Crystal, Case, Functional, Remark, Electric quadrupole coupling constant C_Q of the O-17 nucleus [MHz]
low-density a-InGaZnO4 (ρ = 5.24 g/cm³), "O atom (bonded to 1 In, 1 Ga and 1 Zn at 1.83 to 2.12 Å), sample 5, generated by quenching, no defect introduced", r2SCAN with semicore states, such values missed their lab check; a learned potential made the glass, 5.68